Calculated properties

We ran PBEsol (partly with r2SCAN force constants) + T-matrix and Boltzmann transport on the point defect Fe_C in 3C-SiC (space group F-43m, No. 216) (charge +2, 2 unpaired electrons, Fe relaxed off the site, like an interstitial beside a vacancy, no free-carrier scattering) (remark: the same calculation in r2SCAN missed its lab check on dopants that give free carriers; the defect's scattering is probably a little low; leaves out scattering by the defect's spin or reorientation; may not be converged in the phonon mesh; from a small supercell, whose images affect the defect strongly; rough, as it relaxed to another structure than r2SCAN's; that move may be an artifact of one k-point; rough, as its distortion may be an artifact of one k-point; sensitive to a small gap between the defect's levels) and found that its κ_lat(300 K) at a defect concentration of 1×10¹⁷ cm⁻³ is 480 W m⁻¹ K⁻¹, its κph (T = 300 K, n_def = 1 × 10¹⁸ cm⁻³) is 454 W m⁻¹ K⁻¹, its lattice heat conductivity for 1 × 10¹⁹ defects per cubic centimeter at 300 K is 330 W m⁻¹ K⁻¹ and its lattice contribution to the thermal conductivity at 300 K with 1 × 10²⁰ defects per cm³ is 148 W m⁻¹ K⁻¹.